DFT results

We ran r2SCAN-D4/SMD//B3LYP-D4 on aqueous-phase Si–H bond breaking induced by F⁻ in the SiH2(SiH3)–H cluster representing Si (3 additional explicit water molecules, 1 M etchant, associative mechanism) (remark: this method missed its lab check) and found that its ΔG‡(25 °C, largest rise from reactants or any earlier minimum) is 96.3 kJ mol⁻¹ and its log₁₀(k_TST/s⁻¹) per bond (25 °C, [etchant] = 1 M) is -4.1. We ran DLPNO-CCSD(T)/CBS//B3LYP-D4 plus ωB97M-V/SMD solvation on water-induced Si–O bond scission in aqueous Si(OH)3-OSiH3 (a molecular model of SiO2) (no further explicit waters, etchant at 1 mol/L, associative path) (remark: this method missed its lab check) and found that its ΔG‡(25 °C, largest rise from reactants or any earlier minimum) is 152.6 kJ mol⁻¹ and its log10 of the Eyring rate constant per bond (s⁻¹) in pure water at 25 °C is -13.9. We ran ωB97M-V/C-PCM//B3LYP-D4 on the aqueous cleavage of the Ga-As bond of Ga(OH)2(H2O)-AsH2 (a cluster model of GaAs) by H2SO4 (3 further explicit waters, etchant at 1 mol/L, its parts already together, a path on which the metal first binds the new group) (remark: this method missed its lab check; the metal has fewer neighbors than in many solids, so may react far more easily than its film; the metal may hold too few waters; ωB97M-V's barriers on metals are below measured ones) and found that its activation free energy at 25 °C (largest rise from the reactants or any earlier minimum, on or off the pathway) is 86.5 kJ mol⁻¹ and its log10 k (Eyring, per bond, k in s⁻¹, 25 °C, 1 M preassociated etchant) is -2.4. We ran LC-ωPBE-D3(BJ)/SMD//B3LYP-D4 on Si-H cleavage by NH2O⁻(aq) in Si(SiH3)3-H (cluster model for Si) (3 additional explicit water molecules, 1 M etchant, associative mechanism) (remark: this method missed its lab check) and found that its ΔG‡(25 °C, largest rise from reactants or any earlier minimum) is 81.4 kJ mol⁻¹ and its log₁₀(k_TST/s⁻¹) per bond (25 °C, [etchant] = 1 M) is -1.5. We ran ωB97M-V/C-PCM//B3LYP-D4 on H3O⁺-assisted hydrolysis of Si(OH)3–OSiH3 (a cluster mimicking SiO2) at the Si–O bond in water (3 additional explicit water molecules, 1 M etchant, associative mechanism) (remark: this method missed its lab check; probably too high, as the hydronium must stay beside the bond) and found that its ΔG‡(25 °C, largest rise from reactants or any earlier minimum) is 84.5 kJ mol⁻¹ and its log₁₀(k_TST/s⁻¹) per bond (25 °C, [etchant] = 1 M) is -2.0. We ran LC-ωPBE-D3(BJ)/SMD//B3LYP-D4 on the aqueous cleavage of the Si-O bond of Si(OH)3-OSiH3 (a cluster model of SiO2) by H3PO4 with H3O⁺ (3 further explicit waters, etchant at 1 mol/L, its parts already together, associative path) (remark: this method missed its lab check; a lower path may exist) and found that its ΔG‡(25 °C, largest rise from reactants or any earlier minimum) is 63.8 kJ mol⁻¹ and its log10 k (Eyring, per bond, k in s⁻¹, 25 °C, 1 M preassociated etchant) is 1.6. When Zr-N scission by OH⁻ at an oxidized Zr nitride surface (aqueous, cluster model Zr(OH)3-NH2) (hydrolytic pathway, 1 M etchant, 3 added explicit waters) is calculated with DLPNO-CCSD(T)/CBS//B3LYP-D4 plus ωB97M-V/SMD solvation (remark: this method missed its lab check; the metal has fewer neighbors than in many solids, so may react far more easily than its film; the metal may hold too few waters; ωB97M-V's barriers on metals are below measured ones), the ΔG‡(25 °C, largest rise from reactants or any earlier minimum) is 44.0 kJ mol⁻¹ and the log₁₀(k_TST/s⁻¹) per bond (25 °C, [etchant] = 1 M) is 5.1. We ran DLPNO-CCSD(T)/CBS//B3LYP-D4 plus ωB97M-V/SMD solvation on cleavage of the Si–C bond in Si(OSiH3)3-CH3, a molecular model of low-k organosilicate glass, by aqueous HF (3 additional explicit H₂O, etchant at 1 mol L⁻¹, alternative pathway (associative) rather than the lowest found) (remark: this method missed its lab check) and found that its ΔG‡(25 °C, largest rise from reactants or any earlier minimum) is 191.4 kJ mol⁻¹. When the aqueous cleavage of the Si-O bond of Si(OSiH3)2(CH3)-OSiH3 (a cluster model of a low-k organosilicate) by HF2⁻ (3 further explicit waters, etchant at 1 mol/L, associative path) is calculated with ωB97M-V/SMD//B3LYP-D4 (remark: this method missed its lab check), the ΔG‡(25 °C, largest rise from reactants or any earlier minimum) is 61.5 kJ mol⁻¹, the log₁₀(k_TST/s⁻¹) per bond (25 °C, [etchant] = 1 M) is 2.0 and the log k_2 (Eyring, per bond, k_2 in M⁻¹ s⁻¹, 25 °C, infinite dilution) is 2.0. When the Si(NH2)2(OH)-NHSiH3 + 2 HF reaction in water (Si–N cleavage, silicon nitride cluster model) (extra explicit H2O: 3, etchant: 1 mol/L, preassociated, mechanism: associative) is calculated with r2SCAN-D4/SMD//B3LYP-D4 (remark: this method missed its lab check; probably overstates the barrier, as another protonated group would leave first; ωB97M-V's Si-N barriers are far below those from measured etch rates), the ΔG‡(25 °C, largest rise from reactants or any earlier minimum) is 50.4 kJ mol⁻¹ and the log10 k (Eyring, per bond, k in s⁻¹, 25 °C, 1 M preassociated etchant) is 4.0. When the aqueous cleavage of the Si-N bond of Si(OSi(OH)3)(OH)2-NHSiH3 (a cluster model of nitride with silica on it) by HF2⁻ (3 additional explicit H₂O, etchant at 1 mol L⁻¹, alternative pathway (associative) rather than the lowest found) is calculated with ωB97M-V/C-PCM//B3LYP-D4 (remark: this method missed its lab check; ωB97M-V's Si-N barriers are far below those from measured etch rates), the ΔG‡(25 °C, largest rise from reactants or any earlier minimum) is 42.9 kJ mol⁻¹. When Sc-O bond breaking by HF(aq) in Sc2O3 modeled as a ScF2(H2O)-OSc(OH)2(H2O) cluster (microsolvated by 3 extra waters, 1 mol/L etchant, metal binds the entering ligand first) is calculated with ωB97M-V/SMD//B3LYP-D4 (remark: this method missed its lab check; rough, as its top isn't a saddle; the metal has fewer neighbors than in many solids, so may react far more easily than its film; the metal may hold too few waters; ωB97M-V's barriers on metals are below measured ones; forms with a further bridge, which can be much lower, were left out), the ΔG‡(25 °C, largest rise from reactants or any earlier minimum) is 52.9 kJ mol⁻¹ and the log₁₀(k_TST/s⁻¹) per bond (25 °C, [etchant] = 1 M) is 3.5.